DFT results

In₂AlSb₃ (010) (Imm2), 13.5 Å film
functional: DFT-r2SCAN
electron affinity: 3.77 eV